DFT results

Q: What does r²SCAN+U give for CaCu3O12SnTc3 (Pmmn)?
A: The ΔEf is -1.70 eV/atom.